First-principles data

## monoclinic Ti3NiSi4 (Pm, no. 6)
PBEsol results
shortest Ni–X distance (X in the first shell): 2.273 Å
maximum distance from Ni to its first-shell neighbors: 2.855 Å

## monoclinic Ni3Se4
PBE results
shortest Ni–X distance (X in the first shell): 2.400 Å
maximum distance from Ni to its first-shell neighbors: 2.687 Å

## monoclinic Ni3Sn2Sb2 (C2/m, no. 12)
LDA results
shortest Ni–X distance (X in the first shell): 2.477 Å
maximum distance from Ni to its first-shell neighbors: 2.818 Å

## monoclinic PbNiCl4 (C2/m, no. 12)
rev-vdW-DF2 results
shortest Ni–X distance (X in the first shell): 2.404 Å
maximum distance from Ni to its first-shell neighbors: 2.453 Å